| crystal | symmetry | system | theory | result |
|---|---|---|---|---|
| CuHgMg | Imma | - | PET-MAD-S 1.6 (machine-learned potential) | formation energy -0.04 eV/atom |
| CdHgSe2 | P3m1 | +2.4% uniaxial strain along [1-100] | optB88-vdW | mean atomic volume 30.8 Å³ per atom |